First-principles data

Calculations on a surface Ru atom (bonded to O and 9 Ru, and to Cl of the adsorbate; 1.1 Å below the adsorbate-free surface's top heavy atom; one of 2 alike) beside the adsorbed product of the step HfCl4 → HfCl3* + Cl* on Ru(0001)-p(2×2)-O (θ = 1/4, hcp sites) (θ = 0.99 nm⁻²) with PBEsol ΔSCF on r²SCAN+rVV10 geometries (remark: its lab check passed, but had no case like this; the product may have lower forms) yield a Ru 3d5/2 binding energy (referenced to the Fermi level, calibrated to one measured line) of 280.10 eV and a Ru 3d5/2 chemical shift referenced to the substrate's own Ru 3d5/2 line of 0.11 eV.